Calculated properties

According to LDA, neutral Mg_Ge in ScMg₂Ge (#123) (32 atoms/cell) has a mean density of states in a window of roughly ±0.4 eV centred on EF of 0.401 states/eV per atom.
At the HSE06 level, a neutral Ti vacancy (13-fold site) in HfTi4N (P-1) (36-atom cell) shows a mean density of states in a window of roughly ±0.4 eV centred on EF of 0.562 states/eV per atom.
At the PBEsol level, Zn_Mg in Rh₃MnMg₂ (#123) (substituted fraction x = 1/8) shows a mean density of states in a window of roughly ±0.4 eV centred on EF of 0.751 states/eV per atom, a net magnetic moment of the simulation cell (spin only) of 0.039 μ_B and a highest spin moment of any atom of 3.257 μ_B.
According to LDA, neutral V_Si (site 6 of 10) in Sn₃GeSi₁₀ (#8) (42 atoms/cell) has a mean density of states in a window of roughly ±0.4 eV centred on EF of 0.197 states/eV per atom.
At the BLYP level, NbW3Pt2Al6 (R3m) shows a mean density of states in a window of roughly ±0.4 eV centred on EF of 0.370 states/eV per atom.
At the r2SCAN+SOC level, InTi₂S (#166) shows a mean density of states in a window of roughly ±0.4 eV centred on EF of 0.801 states/eV per atom.
At the PBEsol level, Lu_Sc (next to 6 Ga, 2 Mn and 6 Sc) in Ga₅MnSc₆ (#71) (substituted fraction x = 1/12) (remark: doubtful: it relaxed to a cell whose proportions differ from the given one's by over 8%) shows a mean density of states in a window of roughly ±0.4 eV centred on EF of 0.437 states/eV per atom.
At the HSE12 level, Ti5C4N (R-3m) shows a mean density of states in a window of roughly ±0.4 eV centred on EF of 0.138 states/eV per atom.